Simulation summary

- Sb₄Se₃Te₃, 2D sheet: DFT-PBEsol ionization energy 5.01 eV
- Au₄Y₃ [R-3], neutral v_Y defect, 28-site supercell, μ_Au at the Au-rich limit: DFT-r2SCAN formation enthalpy 0.56 eV